DFT results

We ran phonons alone in PBEsol, at 300 K on Nb3Re (P4/mmm) and found that its electron λ_mfp(300 K) is 14.4 nm.
We ran phonons alone in PBEsol, at 300 K on LuCd2 (P6/mmm) and found that its electron λ_mfp(300 K) is 7.5 nm.
We ran phonons alone in PBEsol, at 300 K on Ni3N (R-3c) and found that its electron λ_mfp(300 K) is 6.0 nm.
We ran phonons alone in PBEsol, at 300 K on ThIn3 (Pm-3m) and found that its electron λ_mfp(300 K) is 13.2 nm.
We ran phonons alone in PBEsol, at 300 K on HfBeSi (P6_3/mmc) and found that its electron λ_mfp(300 K) is 31.2 nm.
When MoTc2Ge (Fm-3m) is calculated with phonons alone in r2SCAN, at 300 K, the electron λ_mfp(300 K) is 3.6 nm.
When YCuSi (P-6m2) is calculated with phonons alone in PBEsol, at 300 K, the electron λ_mfp(300 K) is 5.8 nm.
We ran phonons alone in PBEsol, at 300 K on BaRhIrP2 (I-4m2) and found that its electron λ_mfp(300 K) is 4.9 nm.
When NaZn4SnAs2 (R-3m) is calculated with phonons alone in PBEsol, at 300 K, the electron λ_mfp(300 K) is 7.7 nm.
When CaBi (P6_3/mmc) is calculated with phonons alone in PBEsol, at 300 K, the electron λ_mfp(300 K) is 10.8 nm.
We ran phonons alone in PBEsol, at 300 K on SrNi2Ge (R-3m) and found that its electron λ_mfp(300 K) is 9.7 nm.
We ran phonons alone in PBEsol, at 300 K on ThRhPd2 (P4/mmm) and found that its electron λ_mfp(300 K) is 16.8 nm.
When NaSn2As2 (R-3m) is calculated with phonons alone in PBEsol, at 300 K, the electron λ_mfp(300 K) is 3.8 nm.
When LaNi4Zn (P-6m2) is calculated with phonons alone in PBEsol, at 300 K, the electron λ_mfp(300 K) is 6.9 nm.
We ran phonons alone in PBEsol, at 300 K on Ti2SiAs3 (P-4m2) and found that its electron λ_mfp(300 K) is 7.5 nm.
We ran phonons alone in PBEsol, at 300 K on Ta2AuN (P-6m2) and found that its electron λ_mfp(300 K) is 10.5 nm.
When YRh2Si2 (I4/mmm) is calculated with phonons alone in PBEsol, at 300 K, the electron λ_mfp(300 K) is 10.2 nm.
When SrCo2Al9 (P6/mmm) is calculated with phonons alone in r2SCAN, at 300 K, the electron λ_mfp(300 K) is 28.3 nm.
We ran phonons alone in PBEsol, at 300 K on Ba3Ir4Pb4 (I-43m) and found that its electron λ_mfp(300 K) is 2.8 nm.
When ZrCuSi (P4/nmm) is calculated with phonons alone in PBEsol, at 300 K, the electron λ_mfp(300 K) is 12.0 nm.
We ran phonons alone in PBEsol, at 300 K on LiPdAl2 (Fm-3m) and found that its electron λ_mfp(300 K) is 19.4 nm.
When La3RhIn5 (P-62m) is calculated with phonons alone in PBEsol, at 300 K, the electron λ_mfp(300 K) is 4.1 nm.
When Ca2Pd3Ge (R-3m) is calculated with phonons alone in PBEsol, at 300 K, the electron λ_mfp(300 K) is 15.9 nm.
We ran phonons alone in PBEsol, at 300 K on ThB2 (P6/mmm) and found that its electron λ_mfp(300 K) is 13.0 nm.